Crystal & Space group & Case & Theory & Result & observed \\
\hline
Re2 Ta2 V1 & I4/mmm & - & phonons alone in PBEsol, at 300 K, with spin-orbit coupling & phonon-limited resistivity at 300 K, with spin-orbit coupling 6.03 μΩ cm; mean free path of electrons at 300 K, with spin-orbit coupling 25.7 nm & - \\
(310) Te4 Y3 surface & Pm3̄m & - & r2SCAN+rVV10 & surface energy 0.69 J/m2 & - \\
Au1 Hg3 & Pm3̄m & - & r2SCAN & net magnetic moment 0.00 μB/atom & - \\
Pd3 Se1 Ta5 & P4/nmm & - & r2SCAN & net magnetic moment 0.00 μB/atom & - \\
calcite-type AlBO₃ & - & gap: G0W0 & MPB, on r2SCAN with the gap of G0W0 from r2SCAN & shortest wavelength at which a waveguide's dispersion is anomalous 459 nm & - \\
C3 N4 Na4 & I4̄2d & - & r2SCAN & electronic permittivity 2.40; lowest optical vibration -54 cm⁻¹; highest vibration at Γ, with the longitudinal shift 2138 cm⁻¹ & - \\
KBa2CaHf3TaO12 & P1 & temperature: 300 & Boltzmann equation in PET-MAD, on a structure that the potential relaxed and DFT didn't & share of the heat-carrying phonons' scattering that is by four-phonon collisions at 300 K by the Boltzmann equation in a learned potential 13.1 %; free path beyond which half of the heat is carried at 300 K by the Boltzmann equation in a learned potential 1.8 nm; lattice thermal conductivity along a at 300 K by the Boltzmann equation in a learned potential 2.18 W/(m K); lattice thermal conductivity along b at 300 K by the Boltzmann equation in a learned potential 2.33 W/(m K); lattice thermal conductivity along c at 300 K by the Boltzmann equation in a learned potential 2.27 W/(m K) & - \\
Cl2 Cs4 O1 & Cmmm & - & r2SCAN & electronic permittivity by r2SCAN 2.52 & - \\
In2 Se3 & Cm & carriers: both & HSE06 with spin-orbit coupling where it matters, over all directions & mean electron effective mass 0.49 m_e & In2 Se3 (phase not stated): electron mass 0.24 m_e \\
C₁₂H₁₁BNF₃ & P1 & - & r2SCAN+rVV10 & density 1.42 g/cm³; energy above competing phases 439 meV/atom; cohesive energy 4.90 eV/atom & - \\
β-Si₃N₄ & - & - & r2SCAN & bulk modulus 255 GPa & bulk modulus 225 GPa (β, ceramic, sintered with 2 wt% Al2O3 and 6 wt% Y2O3, over 99.5% dense) \\
ScCuAl4 & I4/mmm & - & r2SCAN & formation energy -0.38 eV/atom & - \\
Cu3SnO4 & C2/m & - & r2SCAN+U & largest atomic moment 0.68 μB; magnetisation 0.00 T; lead of parallel spins over the best other order -5 meV per magnetic atom & - \\
Al1 Be1 Rh1 Se4 & Imma & - & r2SCAN & shear modulus 52 GPa; Young's modulus 130 GPa & - \\
Au1 Bi8 Pd3 & R3̄ & - & the bands' velocities (r2SCAN, with PBEsol's spin-orbit correction) & plasma energy in r2SCAN 2.62 eV & - \\
PrRu2Si2 & I4/mmm & - & r2SCAN & volume 17.5 Å³/atom & - \\